transition-state theory on HSE06-D3(BJ)//r2SCAN+rVV10 predicts that the reaction O-H* + Hf(NMe2)4 → O-Hf(NMe2)3* + HNMe2 (Hf(NMe2)4 = tetrakis(dimethylamido)hafnium) at a full inhibitor layer of 1-octanethiol (bound by OctSH + OH* → C8H17S* + H2O; 4.2 per nm²), less one molecule per cell, on amorphous HfO2 film surface with an areal OH density of 6.7/nm² (cell footprint 1.19 nm², gas pressure set to 10 Pa) (remark: not checked against measurements; a surface atom is drawn up, over an unknown barrier; an unconfirmed saddle; one patch of a glass that a learned potential made; the separated products may be too high; with estimated vibrations) has a log10 of the net rate per site in s⁻¹, ignoring competing reactions (150 °C) of -19.2, a log10 of the net rate per site in s⁻¹, ignoring competing reactions (250 °C) of -16.6 and a log10 of the net rate per site in s⁻¹, ignoring competing reactions (350 °C) of -14.7.

transition-state theory on r2SCAN+rVV10 predicts that the reaction [C4H9S]* + AlCl3 → Cl* + [C4H9S]AlCl2* at a full inhibitor layer of butanethiol (bound by BuSH → C4H9S* + ½ H2; 6.1 per nm²) on bare (110) face of tungsten (cell footprint 1.48 nm², gas pressure set to 10 Pa) (remark: not checked against measurements; from a constrained structure, not a true saddle; other bonds change too; the top may be a constrained point on the way into the layer; with estimated vibrations) has a log10 of the net rate per site in s⁻¹, ignoring competing reactions (150 °C) of -29.8, a log10 of the net rate per site in s⁻¹, ignoring competing reactions (250 °C) of -24.0 and a log10 of the net rate per site in s⁻¹, ignoring competing reactions (350 °C) of -20.0.

transition-state theory on rev-vdW-DF2//r2SCAN+rVV10 gives the reaction Ru(tmm)(CO)3 → Ru(tmm)(CO)2* + CO (Ru(tmm)(CO)3 = tricarbonyl(trimethylenemethane)ruthenium) at a full inhibitor layer of (dimethylamino)dimethyl(3,3,3-trifluoropropyl)silane (bound by SiMe2(C2H4CF3)(NMe2) + H* → SiC5H10F3* + C2H7N; 2.1 per nm²), less one molecule per cell, on amorphous SiO2 film surface with an areal OH density of 4.1/nm² (cell footprint 1.45 nm², gas pressure set to 10 Pa) (remark: not checked against measurements; one patch of a glass that a learned potential made; the slab has a lower form; with estimated vibrations) a log10 of the net rate per site in s⁻¹, ignoring competing reactions (150 °C) of -17.3, a log10 of the net rate per site in s⁻¹, ignoring competing reactions (250 °C) of -14.3 and a log10 of the net rate per site in s⁻¹, ignoring competing reactions (350 °C) of -12.3.

transition-state theory on optB88-vdW//r2SCAN+rVV10 gives the reaction Hf(NMe2)4 → Hf(NMe2)3* + NMe2* (Hf(NMe2)4 = tetrakis(dimethylamido)hafnium) at a full inhibitor layer of 1-hexene (bound by BuCHCH2 → C6H11* + ½ H2; 4.4 per nm²), less one molecule per cell, on bare (0001) face of ruthenium (cell footprint 1.57 nm², gas pressure set to 10 Pa) (remark: not checked against measurements; a structure isn't fully relaxed; from a constrained structure, not a true saddle; the final products' energy is unknown; the inhibitors move aside, over an unknown barrier; with estimated vibrations) a log10 of the net rate per site in s⁻¹, ignoring competing reactions (150 °C) of -25.1, a log10 of the net rate per site in s⁻¹, ignoring competing reactions (250 °C) of -21.4 and a log10 of the net rate per site in s⁻¹, ignoring competing reactions (350 °C) of -19.0.

transition-state theory on r2SCAN+rVV10 predicts that the reaction [C11H19O2]* + Ru(EtCp)2 → EtCp* + [C11H19O2]Ru(EtCp)* (Ru(EtCp)2 = bis(ethylcyclopentadienyl)ruthenium) at a full inhibitor layer of 2,2,6,6-tetramethyl-3,5-heptanedione (enol) (bound by Hthd → C11H19O2* + ½ H2; 1.7 per nm²) on clean (100)-oriented TiN surface (cell footprint 1.78 nm², gas pressure set to 10 Pa) (remark: not checked against measurements; from a constrained structure, not a true saddle; its electronic state is in doubt; the final products' energy is unknown; with estimated vibrations) has a log10 of the net rate per site in s⁻¹, ignoring competing reactions (150 °C) of -66.8, a log10 of the net rate per site in s⁻¹, ignoring competing reactions (250 °C) of -54.2 and a log10 of the net rate per site in s⁻¹, ignoring competing reactions (350 °C) of -45.7.

transition-state theory on HSE06-D3(BJ)//r2SCAN+rVV10 gives the reaction Ru(cymene)(chd) → Ru(cymene)* + chd (Ru(cymene)(chd) = (1,3-cyclohexadiene)(p-cymene)ruthenium) on amorphous Ta2O5 with 4.7 OH per nm² (1.27 nm² cell, gas at 10 Pa) (remark: r2SCAN+rVV10 missed its lab check on sticking probabilities; a lower path may exist; its electronic state is in doubt; one patch of a glass that a learned potential made; the slab has a lower form; with estimated vibrations) a log10 of the net rate per site in s⁻¹, ignoring competing reactions (150 °C) of -23.3, a log10 of the net rate per site in s⁻¹, ignoring competing reactions (250 °C) of -16.2, a log10 of the net rate per site in s⁻¹, ignoring competing reactions (350 °C) of -13.2 and a log10 of the net rate per site in s⁻¹, ignoring competing reactions (450 °C) of -11.6.

transition-state theory on optB88-vdW//r2SCAN+rVV10 predicts that the reaction AlEt3 → C6H14Al* + H* (by C-H scission; AlEt3 = triethylaluminium) at a full inhibitor layer of aniline (bound by aniline → C6H6N* + ½ H2; 5.4 per nm²), less one molecule per cell, on bare (111) face of copper (cell footprint 1.48 nm², gas pressure set to 10 Pa) (remark: not checked against measurements; assumes that the H is carried off; with estimated vibrations) has a log10 of the net rate per site in s⁻¹, ignoring competing reactions (150 °C) of -4.9, a log10 of the net rate per site in s⁻¹, ignoring competing reactions (250 °C) of -4.2 and a log10 of the net rate per site in s⁻¹, ignoring competing reactions (350 °C) of -3.6.